First-principles data

Within DD-PBE0 on HSE06 geometries, Va<sub>N</sub>-Sc<sub>Ga</sub> in hexagonal gallium nitride (charge +2, spin 1/2, about Cs symmetry, nucleus: Ga with 4 N at 1.93 to 2.04 Å, 5.13 Å from the atom with the most spin) (remark: rough, as it's sensitive to the k-mesh; the isotropic part lacks core polarization) is found to have an isotropic ⁶⁹Ga hyperfine coupling a of 19.4 MHz and an axial ⁶⁹Ga hyperfine coupling b (A∥ = a + 2b) of 1.56 MHz.